Computed values

Crystal	Case	Functional	Remark	E_B(Ni 2p3/2) − E_B(substrate Ni 2p3/2) [eV]
bare Ni(111)	surface Ni atom (bonded to 9 Ni, and to O of the adsorbate; 0.1 Å above the adsorbate-free surface's top heavy atom; one of 2 alike) beside the adsorbed product of the step MoO2Cl2 → MoO2Cl* + Cl*, coverage 1.20 per nm²	RPBE ΔSCF on r2SCAN+rVV10 geometries	its lab check passed, but had no case like this; the product may have lower forms; about the mean of a spin-split line	-0.06